DFT results

| Crystal | Symmetry | Case | Method | Electron affinity (EA) [eV] |
|---|---|---|---|---|
| SrCaO2 | P4/mmm | (110) face, 12.4 Å thick layer | HSE06 | 0.82 |
| LaCoPoO6 | P312 | (11-20) surface, 5.2 Å film | optPBE-vdW | 5.75 |
| Ca2SnO4 | Pbam | (100) surface, 5.7 Å film | optB88-vdW | 3.63 |
| Mn2TiSe4 | Cm | (010) face, 7.0 Å thick layer | r²SCAN | 4.69 |